First-principles data

PBEsol run on In₄Al₂NAs₅ [Pm] finished: mean atomic volume = 23.9 A^3/atom
HSE06 run on Al₂NP [P3m1], P = 2.5 GPa finished: mean atomic volume = 14.6 A^3/atom